Q: What does DFT-PBEsol give for Ba-doped SrTiO3 perovskite (4 Ba replacing Sr per 8 f.u.) (a single unstressed quasirandom cell of Cc symmetry, pseudocubic lattice parameters a ≤ b ≤ c) (remark: the same calculation in r2SCAN+rVV10 missed its lab check; the cell is polar, so this may be a frozen ferroelectric's response; omits the quantum motion that keeps real SrTiO3 non-polar)?
A: The soft-mode frequency along a is 92 cm-1, the soft-mode frequency along b is 92 cm-1, the soft-mode frequency along c is 91 cm-1, the soft-mode share of the ionic permittivity along a is 0.11, the soft-mode share of the ionic permittivity along b is 0.11 and the soft-mode share of the ionic permittivity along c is 0.15.